Computed values

C9H11ClN2O in P-1, no. 2, at 1 GPa by HISS => calculated minimum direct energy gap 3.942 eV